{"compound": "4H-SiC", "space_group": "P6₃mc", "system": "silicon-site gallium paired with silicon-site gallium, 4H polytype, charge -1, spin 1/2, on the hexagonal site of Si and the hexagonal site of Si, about Cs symmetry, nucleus: C with 3 Si at 1.85 to 1.87 Å and 1 Ga at 2.03 Å, 3.14 Å from the atom with the most spin, mean of 2 alike", "method": "HSE06", "principal ¹³C hyperfine coupling constant of smallest magnitude [MHz]": 6.88, "¹³C hyperfine tensor eigenvalue with the second-largest absolute value [MHz]": 7.01, "A(¹³C) principal value (largest in magnitude) [MHz]": 45.7, "core-polarization contribution to the ¹³C isotropic hyperfine coupling constant [MHz]": -14.8}
{"compound": "diamond (C)", "system": "substitutional boron atom paired with a substitutional nitrogen atom, charge -1, spin 1/2, about Cs symmetry, nucleus: C with 4 C at 1.53 to 1.55 Å, 2.36 Å from the atom with the most spin", "method": "HSE06", "principal ¹³C hyperfine coupling constant of smallest magnitude [MHz]": 29.9, "¹³C hyperfine tensor eigenvalue with the second-largest absolute value [MHz]": 30.2, "A(¹³C) principal value (largest in magnitude) [MHz]": 37.1, "core-polarization contribution to the ¹³C isotropic hyperfine coupling constant [MHz]": -1.52}